Calculated properties

## C7H7LiO4 [P21/c]
r2SCAN+rVV10 with HSE06 band edges results
remark: only lower bounds
n type limit below conduction band: 0.34 eV